Simulation summary

We ran r2SCAN+rVV10 on NaCl-type lanthanum phosphide and found that its shear modulus μ is 49 GPa and its Young's modulus is 121 GPa.
We ran r2SCAN+U, with HSE06's ε∞ on trirutile nickel tantalate and found that its low-frequency dielectric constant is 30. Experiment gives it a static permittivity of 25 (ceramic, microwave frequency).
When the (221) surface of Cs3Lu2Ge3TaTeO16 (Cm) is calculated with r2SCAN (remark: may be polar), the γ_surf is 0.7 J/m^2.
We ran r2SCAN on Hg₃ZnS₄ (001) (I4̄2m) and found that its valence band maximum below the vacuum level is 5.8 eV.
When CaSnN2 (Fd-3m) (temperature: 600, bands: hse06, carriers: holes, doping: 19) is calculated with perturbation theory (r2SCAN), the AMSET input high-frequency relative permittivity is 6.8.
We ran r2SCAN on LiAlO₂ (lithium aluminate) (I4̄2d) and found that its ΔHf is -2.9 eV per atom. Experimentally, LiAlO2 (γ, P41212) has a formation enthalpy of -1188.7 kJ/mol (298.15 K, solution calorimetry).
When GaAl₃O₆ (112̄6) (R3̄) is calculated with r2SCAN, the γ_surf is 1.8 J/m^2.
When TaNb₂Sn (P4̄m2) is calculated with r2SCAN, the shear modulus μ is 40 GPa and the Young's modulus is 111 GPa.
When Pb₄Fe₂Cr₃Sb₃O₁₆ (Cm) is calculated with r2SCAN+U, the shear modulus μ is 22 GPa and the Young's modulus is 58 GPa.
We ran r2SCAN on L12 PdCu₃ (211) and found that its vacuum work function is 4.6 eV.
We ran r2SCAN+rVV10 on half-Heusler ZrNiSn (F-43m) and found that its compression modulus is 136 GPa.
When Nb₅SiSb₂ (I4/mcm) is calculated with r2SCAN+rVV10, the compression modulus is 182 GPa.
When AcIn3 (P63/mmc) is calculated with r2SCAN+rVV10, the mass density is 8.25 g cm⁻³, the formation energy ΔEcp relative to the most competing phases is -45 meV per atom, the cohesive energy per atom is 3.50 eV per atom and the DOS at the Fermi level is 0.30 per eV per atom.
We ran phonons alone in r2SCAN, at 300 K on Zr₄BeB₇ (P6̄m2) (spin-orbit: if heavy) and found that its phonon-limited electrical resistivity at 300 K is 7.59 μΩ-cm and its conduction-electron mean free path at 300 K calculated with r2SCAN plus any correction for spin-orbit interaction is 22.4 nm.
We ran r2SCAN on CdSiO₃ (cadmium metasilicate) (P2₁/c) and found that its net magnetic moment μ is 0.0 μ_B/atom.
We ran HSE06 on BeZrO3 (R-3c) and found that its volume is 11 A^3/atom.
We ran r2SCAN on NaInSn₃Ge₂ (P2₁2₁2) and found that its compression modulus is 43 GPa.
When NdWBO₆ (P2₁) is calculated with r2SCANh (remark: 4f levels left out), the computed bandgap is 4.9 eV.
We ran PBEsol on V₄Re₃Os (Im3̄m) and found that its shear modulus μ is 158 GPa and its Young's modulus is 405 GPa.
We ran r2SCAN, from the elastic constants on ScAlO3 (Pbcn) and found that its longitudinal sound velocity vl (polycrystalline average) is 8.46 km s⁻¹, its vt (polycrystal) is 4.47 km s⁻¹ and its elastic Debye temperature is 646 K. When ScAlO3 (Pnma) is measured, the longitudinal speed of sound is 9.25 km/s (polycrystal, bulk density 4.15 g/cm3). When ScAlO3 (perovskite, Pnma) is measured, the transverse speed of sound is 5.72 km/s (isotropic aggregate).
When wurtzite-derived Mg₂PN₃ is calculated with r2SCAN, the mass density is 3.12 g cm⁻³, the formation energy ΔEcp relative to the most competing phases is -244 meV per atom and the cohesive energy per atom is 4.65 eV per atom.
We ran HSE06, intrinsic part, bands filled at 300 K on PtBi₆Te₂ (P3̄m1) and found that its spin Hall conductivity (HSE06) is 541 ħ/e S/cm and its HSE06 spin Hall conductivity with spin polarization parallel to the spin current is 151 ħ/e S/cm.
We ran r2SCAN on KPtBi (P2₁/m) and found that its compression modulus is 26 GPa.
When MgSi₂H₂Br₂ (R3̄m) (temperature: 300) is calculated with Boltzmann equation in r2SCAN+rVV10, the r2SCAN BTE lattice thermal conductivity at 300 K, averaged over x, y and z is 4.43 W/(m·K), the mean relative phonon linewidth at 300 K (dispersion-corrected r2SCAN) is 4.3 % and the ratio of coherence conductivity κc to total lattice thermal conductivity κL at 300 K (BTE with the r2SCAN functional) is 6.00 %.